DFT results

According to r2SCAN+rVV10 shifted to the HSE06 gap, Rb2GeAs2Se6 [P-3] has a computed excess of the optical onset over the energy gap of 0.27 eV, a lowest photon energy with direct absorption coefficient α_dir ≥ 10 μm⁻¹ of 1.25 eV, an α_dir(589 nm) of 16 per μm and a theoretical maximum power conversion efficiency of a 0.5 μm thick solar cell from direct absorption of 23.6 %. At the r2SCAN+rVV10 shifted to the HSE06 gap level, Lu2CBr2 [P-3m1] shows a computed excess of the optical onset over the energy gap of 0.24 eV, a lowest photon energy with direct absorption coefficient α_dir ≥ 10 μm⁻¹ of 1.85 eV, an α_dir(589 nm) of 19 per μm and a theoretical maximum power conversion efficiency of a 0.5 μm thick solar cell from direct absorption of 22.4 %. At the r2SCAN+rVV10 shifted to the HSE06 gap level, Cs3Nb2AsSe11 [Cc] shows a computed excess of the optical onset over the energy gap of 0.12 eV, a lowest photon energy with direct absorption coefficient α_dir ≥ 10 μm⁻¹ of 2.08 eV and a theoretical maximum power conversion efficiency of a 0.5 μm thick solar cell from direct absorption of 20.1 %. According to r2SCAN shifted to the HSE06 gap, AcZnGeH [P3m1] has a computed excess of the optical onset over the energy gap of 0.91 eV, a lowest photon energy with direct absorption coefficient α_dir ≥ 10 μm⁻¹ of 1.94 eV, an α_dir(589 nm) of 49 per μm and a theoretical maximum power conversion efficiency of a 0.5 μm thick solar cell from direct absorption of 9.6 %. According to r2SCAN+rVV10 shifted to the HSE06 gap, BaCa2Te3 [P-3m1] has a computed excess of the optical onset over the energy gap of 0.88 eV, a lowest photon energy with direct absorption coefficient α_dir ≥ 10 μm⁻¹ of 3.13 eV, an α_dir(589 nm) of 0.00 per μm and a theoretical maximum power conversion efficiency of a 0.5 μm thick solar cell from direct absorption of 3.0 %. At the r2SCAN+rVV10 shifted to the HSE06 gap level, PbNpBr6 [R-3] shows a computed excess of the optical onset over the energy gap of 0.17 eV, a lowest photon energy with direct absorption coefficient α_dir ≥ 10 μm⁻¹ of 3.54 eV, an α_dir(589 nm) of 0.00 per μm and a theoretical maximum power conversion efficiency of a 0.5 μm thick solar cell from direct absorption of 7.9 %. At the r2SCAN+rVV10 shifted to the HSE06 gap level, RbSbS2 [P-1] shows a computed excess of the optical onset over the energy gap of 0.09 eV, a lowest photon energy with direct absorption coefficient α_dir ≥ 10 μm⁻¹ of 3.02 eV, an α_dir(589 nm) of 0.00 per μm and a theoretical maximum power conversion efficiency of a 0.5 μm thick solar cell from direct absorption of 7.4 %. At the r2SCAN+rVV10 shifted to the HSE06 gap level, KMgAsSe3 [P21/m] shows a computed excess of the optical onset over the energy gap of 0.40 eV, a lowest photon energy with direct absorption coefficient α_dir ≥ 10 μm⁻¹ of 2.37 eV, an α_dir(589 nm) of 2.6 per μm and a theoretical maximum power conversion efficiency of a 0.5 μm thick solar cell from direct absorption of 16.8 %. At the r2SCAN+rVV10 shifted to the HSE06 gap level, Fr4US5 [I4] shows a computed excess of the optical onset over the energy gap of 0.25 eV, a lowest photon energy with direct absorption coefficient α_dir ≥ 10 μm⁻¹ of 2.51 eV, an α_dir(589 nm) of 0.00 per μm and a theoretical maximum power conversion efficiency of a 0.5 μm thick solar cell from direct absorption of 10.3 %. At the r2SCAN+rVV10 shifted to the HSE06 gap level, Cs2Ag2PaTe4 [C222] shows a computed excess of the optical onset over the energy gap of 0.60 eV, a lowest photon energy with direct absorption coefficient α_dir ≥ 10 μm⁻¹ of 3.31 eV, an α_dir(589 nm) of 0.00 per μm and a theoretical maximum power conversion efficiency of a 0.5 μm thick solar cell from direct absorption of 4.4 %. According to r2SCAN shifted to the HSE06 gap, Ba3MgRe2N6 [P-3m1] has a computed excess of the optical onset over the energy gap of 0.77 eV, a lowest photon energy with direct absorption coefficient α_dir ≥ 10 μm⁻¹ of 3.28 eV, an α_dir(589 nm) of 0.00 per μm and a theoretical maximum power conversion efficiency of a 0.5 μm thick solar cell from direct absorption of 11.2 %. At the r2SCAN+rVV10 shifted to the HSE06 gap level, CsCuPuS3 [Cmcm] shows a computed excess of the optical onset over the energy gap of 0.48 eV and a lowest photon energy with direct absorption coefficient α_dir ≥ 10 μm⁻¹ of 1.85 eV. At the r2SCAN+rVV10 shifted to the HSE06 gap level, K2PaU2S6 [C2/m] shows a computed excess of the optical onset over the energy gap of 0.02 eV, a lowest photon energy with direct absorption coefficient α_dir ≥ 10 μm⁻¹ of 0.98 eV, an α_dir(589 nm) of 14 per μm and a theoretical maximum power conversion efficiency of a 0.5 μm thick solar cell from direct absorption of 26.5 %. According to r2SCAN shifted to the HSE06 gap, BiScWO6 [P-31c] has a computed excess of the optical onset over the energy gap of 0.71 eV, a lowest photon energy with direct absorption coefficient α_dir ≥ 10 μm⁻¹ of 3.76 eV, an α_dir(589 nm) of 0.00 per μm and a theoretical maximum power conversion efficiency of a 0.5 μm thick solar cell from direct absorption of 2.0 %. According to r2SCAN+rVV10 shifted to the HSE06 gap, C24H24N2O2 [P-1] has a computed excess of the optical onset over the energy gap of 0.35 eV, a lowest photon energy with direct absorption coefficient α_dir ≥ 10 μm⁻¹ of 2.90 eV and a theoretical maximum power conversion efficiency of a 0.5 μm thick solar cell from direct absorption of 11.4 %. At the r2SCAN shifted to the HSE06 gap level, KPu(AsO4)2 [C2/m] shows a computed excess of the optical onset over the energy gap of 0.12 eV, a lowest photon energy with direct absorption coefficient α_dir ≥ 10 μm⁻¹ of 2.77 eV, an α_dir(589 nm) of 0.00 per μm and a theoretical maximum power conversion efficiency of a 0.5 μm thick solar cell from direct absorption of 13.4 %. At the r2SCAN+rVV10 shifted to the HSE06 gap level, Cu2PuCl8 [P-1] shows a computed excess of the optical onset over the energy gap of 0.14 eV, a lowest photon energy with direct absorption coefficient α_dir ≥ 10 μm⁻¹ of 2.76 eV, an α_dir(589 nm) of 0.00 per μm and a theoretical maximum power conversion efficiency of a 0.5 μm thick solar cell from direct absorption of 14.1 %. According to r2SCAN shifted to the HSE06 gap, CuGa5Se8 [P-42m] has a computed excess of the optical onset over the energy gap of 0.19 eV, a lowest photon energy with direct absorption coefficient α_dir ≥ 10 μm⁻¹ of 2.82 eV, an α_dir(589 nm) of 3.9 per μm and a theoretical maximum power conversion efficiency of a 0.5 μm thick solar cell from direct absorption of 25.0 %. According to r2SCAN+rVV10 shifted to the HSE06 gap, Cs3Li2NpBr9 [P-3m1] has a computed excess of the optical onset over the energy gap of 0.40 eV, a lowest photon energy with direct absorption coefficient α_dir ≥ 10 μm⁻¹ of 4.78 eV, an α_dir(589 nm) of 0.00 per μm and a theoretical maximum power conversion efficiency of a 0.5 μm thick solar cell from direct absorption of 8.0 %. According to r2SCAN+rVV10 shifted to the HSE06 gap, ordered CdSnAs1.5P0.5 [C2] has a computed excess of the optical onset over the energy gap of 0.14 eV, a lowest photon energy with direct absorption coefficient α_dir ≥ 10 μm⁻¹ of 1.88 eV, an α_dir(589 nm) of 19 per μm and a theoretical maximum power conversion efficiency of a 0.5 μm thick solar cell from direct absorption of 13.7 %. According to r2SCAN+rVV10 shifted to the HSE06 gap, Rb2CeBiSe4 [P2/m] has a computed excess of the optical onset over the energy gap of 1.69 eV, a lowest photon energy with direct absorption coefficient α_dir ≥ 10 μm⁻¹ of 4.53 eV, an α_dir(589 nm) of 0.00 per μm and a theoretical maximum power conversion efficiency of a 0.5 μm thick solar cell from direct absorption of 3.5 %. According to r2SCAN shifted to the HSE06 gap, Pr2WN4 [Fddd] (remark: 4f levels left out) has a computed excess of the optical onset over the energy gap of 0.40 eV, a lowest photon energy with direct absorption coefficient α_dir ≥ 10 μm⁻¹ of 3.47 eV, an α_dir(589 nm) of 0.00 per μm and a theoretical maximum power conversion efficiency of a 0.5 μm thick solar cell from direct absorption of 10.0 %. According to r2SCAN+rVV10 shifted to the HSE06 gap, CrPaTe4 [C2/m] has a computed excess of the optical onset over the energy gap of 0.11 eV, a lowest photon energy with direct absorption coefficient α_dir ≥ 10 μm⁻¹ of 1.63 eV, an α_dir(589 nm) of 27 per μm and a theoretical maximum power conversion efficiency of a 0.5 μm thick solar cell from direct absorption of 29.7 %. At the r2SCAN shifted to the HSE06 gap level, LaAg2O4 [I41/a] shows a computed excess of the optical onset over the energy gap of 0.09 eV, a lowest photon energy with direct absorption coefficient α_dir ≥ 10 μm⁻¹ of 1.76 eV, an α_dir(589 nm) of 16 per μm and a theoretical maximum power conversion efficiency of a 0.5 μm thick solar cell from direct absorption of 25.9 %. According to r2SCAN shifted to the HSE06 gap, LiHgAs [Fddd] has a computed excess of the optical onset over the energy gap of 1.11 eV, a lowest photon energy with direct absorption coefficient α_dir ≥ 10 μm⁻¹ of 2.39 eV, an α_dir(589 nm) of 2.8 per μm and a theoretical maximum power conversion efficiency of a 0.5 μm thick solar cell from direct absorption of 7.9 %. According to r2SCAN+rVV10 shifted to the HSE06 gap, RbAuUTeSe2 [Cmcm] has a computed excess of the optical onset over the energy gap of 0.31 eV, a lowest photon energy with direct absorption coefficient α_dir ≥ 10 μm⁻¹ of 1.75 eV, an α_dir(589 nm) of 5.6 per μm and a theoretical maximum power conversion efficiency of a 0.5 μm thick solar cell from direct absorption of 22.5 %. At the r2SCAN+rVV10 shifted to the HSE06 gap level, FrPbAs [R3m] shows a computed excess of the optical onset over the energy gap of 0.18 eV, a lowest photon energy with direct absorption coefficient α_dir ≥ 10 μm⁻¹ of 1.59 eV, an α_dir(589 nm) of 20 per μm and a theoretical maximum power conversion efficiency of a 0.5 μm thick solar cell from direct absorption of 22.2 %. At the r2SCAN shifted to the HSE06 gap level, LiNbSeS [P-3m1] shows a computed excess of the optical onset over the energy gap of 0.79 eV, a lowest photon energy with direct absorption coefficient α_dir ≥ 10 μm⁻¹ of 1.83 eV, an α_dir(589 nm) of 22 per μm and a theoretical maximum power conversion efficiency of a 0.5 μm thick solar cell from direct absorption of 12.7 %. According to r2SCAN+rVV10 shifted to the HSE06 gap, Li3PaV2Te6 [C2/m] has a computed excess of the optical onset over the energy gap of 0.14 eV, a lowest photon energy with direct absorption coefficient α_dir ≥ 10 μm⁻¹ of 2.23 eV, an α_dir(589 nm) of 2.1 per μm and a theoretical maximum power conversion efficiency of a 0.5 μm thick solar cell from direct absorption of 19.8 %. At the r2SCAN+rVV10 shifted to the HSE06 gap level, Ba2SiP2 [P21/c] shows a computed excess of the optical onset over the energy gap of 0.37 eV and a lowest photon energy with direct absorption coefficient α_dir ≥ 10 μm⁻¹ of 1.79 eV. According to r2SCAN shifted to the HSE06 gap, Y6AmO12 [R-3] has a computed excess of the optical onset over the energy gap of 0.18 eV, a lowest photon energy with direct absorption coefficient α_dir ≥ 10 μm⁻¹ of 2.83 eV, an α_dir(589 nm) of 1.3 per μm and a theoretical maximum power conversion efficiency of a 0.5 μm thick solar cell from direct absorption of 18.4 %. According to r2SCAN+rVV10 shifted to the HSE06 gap, Cs2Ni2PdS4 [Fmmm] has a computed excess of the optical onset over the energy gap of 0.27 eV, a lowest photon energy with direct absorption coefficient α_dir ≥ 10 μm⁻¹ of 2.78 eV, an α_dir(589 nm) of 0.00 per μm and a theoretical maximum power conversion efficiency of a 0.5 μm thick solar cell from direct absorption of 9.7 %.